NiSi in Pnma, phosphorus interstitial migration, at the highest saddle point of the 3D migration path, P with 4 Si and 5 Ni neighbors and host Si off-site, while at the energy minimum P displaces one Si and sits on its site by DFT-r2SCAN => ħω of P (softer of two modes perpendicular to the path, fixed host) 44 meV, upper local-mode energy ħω_⊥ of phosphorus transverse to the path (frozen host) 49 meV